{"formula": "CaTa4O11", "sg": "P6322", "case": "(10-10) surface, ending in 2 O over 2 O and 2 Ta", "xc": "DFT (r2SCAN)", "occupied surface-state energy relative to the VBM [eV]": 0.54, "directionally averaged tensile surface stress [N/m]": 2.3}
{"formula": "yavapaiite-type BaHf(PO₄)₂ (101)", "case": "O termination above O and 2 O", "xc": "DFT (r2SCAN)", "occupied surface-state energy relative to the VBM [eV]": 0.80, "directionally averaged tensile surface stress [N/m]": 2.0}